{"compound": "CaNi2SiP", "space_group": "P4/nmm", "method": "r2SCAN", "enthalpy of formation [eV/atom]": -0.82}
{"compound": "Pb2MnReO6", "space_group": "I4mm", "method": "r2SCAN+U", "enthalpy of formation [eV/atom]": -1.70}
{"compound": "Bi2Ge2S5", "space_group": "P-3m1", "method": "r2SCAN+D4", "enthalpy of formation [eV/atom]": -0.29}
{"compound": "NaYMnWO6", "space_group": "P2_1", "method": "r2SCAN", "enthalpy of formation [eV/atom]": -2.70}